AlInO3 (No. 155), neutral Al antisite on the In site (AlIn), 40-site supercell, all Δμ = 0 relative to the elemental phases; RPBE (remark: doubtful: it includes the strain energy of another functional's geometry); defect formation enthalpy ΔHf: -3.65 eV
BiSbSeTe2 (No. 1), neutral missing Bi atom (VBi) (next to 1 Se and 5 Te), 30-site supercell, all Δμ = 0 relative to the elemental phases; PET-OMat-S+D3(BJ) (machine-learned potential); defect formation enthalpy ΔHf: 1.82 eV
SnSi5C6 (No. 156), neutral interstitial C (C_i), 36-site supercell, all Δμ = 0 relative to the elemental phases; SevenNet-l3i5 (machine-learned potential); defect formation enthalpy ΔHf: 3.05 eV
Zn4MgSSe4 (No. 160), neutral missing Se atom (VSe) (site 1 of 4), 30-site supercell, all Δμ = 0 relative to the elemental phases; r²SCAN; defect formation enthalpy ΔHf: 3.96 eV
ordered In0.5Al0.5N (No. 156), neutral Al antisite on the In site (AlIn), 36-site supercell, all Δμ = 0 relative to the elemental phases; GGA-PBEsol; defect formation enthalpy ΔHf: -3.25 eV
α-Bi2SeO5, neutral missing Bi atom (VBi) (site 2 of 3), 32-site supercell, all Δμ = 0 relative to the elemental phases; r2SCAN+D3(BJ); defect formation enthalpy ΔHf: 6.56 eV
spinel MgGa2O4 (Fd-3m), neutral Ga-on-Mg antisite, 28-atom cell, from the pure elements; DFT-LDA; defect formation enthalpy ΔHf: 3.74 eV
AlGa2As3 (No. 44), neutral Al antisite on the Ga site (AlGa), 30-site supercell, all Δμ = 0 relative to the elemental phases; PET-OMat-S (machine-learned potential); defect formation enthalpy ΔHf: -0.30 eV